{"formula": "tetragonal Nb2Ni2Au", "sg": "P4/mbm", "xc": "r²SCAN", "atomic volume [Å³/atom]": 14.8}
{"formula": "NiTi(PO4)2", "sg": "R3", "xc": "r2SCAN+U", "formation energy from the elements [eV per atom]": -2.51}
{"formula": "tetragonal Os3AlSi2", "sg": "P4/mmm", "xc": "r²SCAN", "imaginary part of the dielectric constant due to interband transitions at 0.5 eV": 19, "imaginary part of the dielectric constant due to interband transitions at 0.75 eV": 6.5, "imaginary part of the dielectric constant due to interband transitions at 1 eV": 3.5, "imaginary part of the dielectric constant due to interband transitions at 1.25 eV": 2.3, "imaginary part of the dielectric constant due to interband transitions at 1.5 eV": 1.7, "imaginary part of the dielectric constant due to interband transitions at 2 eV": 1.6}
{"formula": "orthorhombic Y2Ag3Ga", "sg": "Pmm2", "xc": "r²SCAN", "principal EFG component Vzz at the Ga site [×10²¹ V/m²]": 10.2, "EFG asymmetry (Ga)": 0.18, "modulus of the gallium nuclear quadrupole coupling e²Qq/h [MHz]": 42.4, "highest zero-field quadrupole resonance frequency of the Ga nuclei [MHz]": 21.3}
{"formula": "tetragonal TiVZn6", "sg": "P4/mmm", "xc": "r²SCAN", "magnetic moment [μB/atom]": 0.00}
{"formula": "monoclinic CsVF5", "sg": "C2/c", "xc": "r2SCAN+U", "V magnetic moment [μ_B]": 0.78}
{"formula": "orthorhombic BaSrPt2", "sg": "Amm2", "xc": "r²SCAN", "mean atoms-in-molecules (AIM) charge on Ba [e]": 1.21, "mean atoms-in-molecules (AIM) charge on Sr [e]": 1.37, "mean atoms-in-molecules (AIM) charge on Pt [e]": -1.29}
{"formula": "monoclinic PdC4N2H6Br2", "sg": "P2_1/c", "xc": "r2SCAN+rVV10 shifted to the HSE06 gap", "static index of refraction (electronic only)": 1.81, "optical permittivity ε_opt": 3.29, "refractive index n (λ = 589 nm)": 1.87, "optical anisotropy Δn in the long-wavelength limit": 0.154, "refractive-index anisotropy at 589 nm": 0.164, "Abbe no.": 20}
{"formula": "Ca3Rh2Ge3O12 garnet", "xc": "r²SCAN", "energy spacing of the two uppermost valence bands [eV]": 0.00}
{"formula": "tetragonal Y2MgPt3Ga4", "sg": "P-4m2", "xc": "r²SCAN", "remark": "metallic, and in good metals electrons carry most of the heat", "K/G": 4.01, "speed of sound (longitudinal) [km s⁻¹]": 4.07, "transverse sound velocity [km s⁻¹]": 1.76, "average acoustic velocity [km s⁻¹]": 1.99, "ΘD [K]": 223, "lower limit of lattice thermal conductivity [W/m-K]": 0.60}
{"formula": "La3Ga3Ge2", "sg": "Cmcm", "xc": "r²SCAN", "Ga 4p electron count per atom (filled states)": 2.1, "gallium 4p band centre (filled states only, Fermi level at zero) [eV]": -2.68, "Ge 4s electron count per atom (filled states)": 1.2, "germanium 4s band centre (filled states only, Fermi level at zero) [eV]": -8.88, "Ge 4p electron count per atom (filled states)": 2.8, "germanium 4p band centre (filled states only, Fermi level at zero) [eV]": -2.84}
{"formula": "triclinic C6H18Cl2N2O4", "sg": "P1", "xc": "r2SCAN+rVV10", "N 2p electron count per atom (filled states)": 3.9, "DOS-weighted average of E − E_VBM over occupied N 2p states [eV]": -6.90, "Cl 3p electron count per atom (filled states)": 5.7, "DOS-weighted average of E − E_VBM over occupied Cl 3p states [eV]": -0.48}